Calculated properties

## Mo6GaGe in Pm-3, #200
DFT (r2SCAN) results
computed E_gap: 0.0 eV

## LiIrCu in C2/m, #12
DFT (r2SCAN) results
bulk modulus B0: 158 GPa

## Sr3InP3 in Pnma
DFT (r2SCAN) results
D_calc: 4.02 g/cm^3
decomposition energy ΔEd (compound minus competing phases): -32 meV/atom
atomisation energy per atom: 3.73 eV per atom
measured: density = 4.06 g/cm³ (orthorhombic, X-ray density)

## ZrSnSe4 in P-3m1, #164
r2SCAN+rVV10 results
formation energy from the elements: -1.0 eV per atom

## Bi6WO12 in R-3, #148
DFT (r2SCAN) results
formation energy from the elements: -1.5 eV per atom

## Ba4Y2Cu7O15 in Cmmm, #65
DFT (r2SCAN) results
G: 56 GPa
Young's modulus E: 146 GPa

## HfTi2O6 in C2/m, #12, (11-2) facet
DFT (r2SCAN) results
remark: perhaps lowered by a distortion
surface energy σ: 1.0 J m⁻²

## SrH(OH) in P2_1/m, #11
an estimate of Ce³⁺'s light (r2SCAN+U ΔSCF and a learned potential's force constants) results
estimated ΔE_Stokes(Ce³⁺): 0.72 eV
estimated spectral width of each of the two luminescence bands of trivalent cerium at 300 K: 393 meV